Crystal & Symmetry & System & Theory & Remark & Result \\
\hline
Ca4Pt2FeNiN2 & I4/mmm & - & PBEsol & - & mixing enthalpy with respect to P4/mmm Ca₂PtNiN and P4/mmm Ca₂PtFeN -29.31 meV/atom; ν_VRH 0.275; speed of sound (longitudinal, polycrystalline) 4.805 km s⁻¹; speed of sound (shear waves, polycrystal) 2.678 km s⁻¹; Debye temperature (elastic) 346.0 K \\
BaCu₃O₄ & #65 & (010) biaxial strain, ε = +2% & PBEsol & without LO-TO splitting & top zone-centre optical mode 531 cm^-1 \\
MgZrAuZn & #216 & - & PET-OMat-S (machine-learned potential) & - & speed of sound (longitudinal, polycrystalline) 4.250 km s⁻¹; speed of sound (shear waves, polycrystal) 2.205 km s⁻¹; Debye temperature (elastic) 278.1 K \\
ordered TiNiGe₀.₅Si₀.₅ & #99 & - & MACE-MPA-0 (machine-learned potential) & - & G_VRH 66.00 GPa; VRH-averaged elastic modulus E 173.6 GPa; elastic tensor component C11 206.5 GPa; elastic tensor component C12 123.7 GPa; elastic tensor component C13 133.3 GPa; elastic tensor component C33 213.7 GPa \\
CaLaNi & #107 & - & HISS+SOC & - & calculated Eg 0.00 eV \\
Mg₂Zr₂Zn & #139 & - & r2SCAN & - & room-temperature resistivity 44.6 micro-ohm cm \\
SrIrCuZn & #160 & - & HSE06 & - & calculated Eg 0.00 eV \\
NaHgTe & #12 & - & PBEsol & doubtful & εs 14.7 \\
AsPO₄ & #63 & - & HSE06 & - & mass per unit volume 3.397 g/cm³; nearest-neighbor distance averaged over all atoms 1.591 Å; cell length a 6.606 Å; b 6.487 Å; lattice constant c 7.752 Å \\
TaVN2 & Pmn21 & - & PET-MAD-S 1.6 (machine-learned potential) & doubtful: the cell is unstable against strain in DFT & G_VRH 60.02 GPa; VRH-averaged elastic modulus E 165.4 GPa; ν_VRH 0.378; speed of sound (longitudinal, polycrystalline) 5.779 km s⁻¹; speed of sound (shear waves, polycrystal) 2.557 km s⁻¹; Debye temperature (elastic) 377.9 K \\
NbCu₂ & #71 & - & HSE06 & - & calculated Eg 0.00 eV \\
ordered K₀.₅Na₀.₅CaClBr₂ & #38 & - & PET-OMat-S (machine-learned potential) & - & speed of sound (shear waves, polycrystal) 1.465 km s⁻¹; Debye temperature (elastic) 156.4 K \\
Ba5OSe4 & Immm & - & r2SCAN & - & me* 0.57 mₑ \\
Nb2PdSi2 & Immm & -1.5% uniaxial strain along [100] & r2SCAN+rVV10 & - & atomic volume 15.0 Å3/atom \\
Ta₂CrMn₂Co & #12 & - & PBEsol+SOC & - & electronic DOS in a window of about ±0.2 eV centered on the Fermi energy 1.308 states/eV per atom \\
Cd3STeSe & Cm & - & PBEsol & - & G_VRH 15.31 GPa; VRH-averaged elastic modulus E 41.64 GPa; ω_max(Γ) of the simulation cell 264.9 cm^-1; mixing enthalpy with respect to P3m1 Cd₃STe₂ and P3m1 Cd₃SSe₂ 3.920 meV/atom; ν_VRH 0.360; speed of sound (longitudinal, polycrystalline) 3.561 km s⁻¹ \\
TaPdAl & #107 & - & PBEsol & - & Debye temperature (elastic) 374.7 K \\
LaPtCu4 & P-6m2 & - & PBEsol & - & bulk modulus B 132 GPa \\
Pt2Mo-type VNi2 & Immm & +0.8% biaxial strain in the (010) plane & r2SCAN & - & lowest optical-branch frequency at the BZ center (negative for an imaginary mode) 192.4 cm^-1 \\
KAgCdSe2 & P2/c & - & PET-MAD-S 1.6+D3(BJ) (machine-learned potential) & - & atomic volume 28.1 Å3/atom \\
HfSe & #194 & lattice parameters set to TiSe values & HISS & - & calculated Eg 0.00 eV \\
Ca₂AgAu & #225 & - & PBEsol & - & elastic tensor component C44 25.79 GPa; ν_VRH 0.313; speed of sound (longitudinal, polycrystalline) 3.380 km s⁻¹; speed of sound (shear waves, polycrystal) 1.765 km s⁻¹; Debye temperature (elastic) 205.6 K \\
Ba₂SrGa₂O₆ & #12 & - & r2SCAN & - & lowest optical-branch frequency at the BZ center (negative for an imaginary mode) -42.12 cm^-1 \\
Cd₃S₂Se & #71 & at 1.5 gigapascals & HSE06 & - & atomic volume 20.8 Å3/atom \\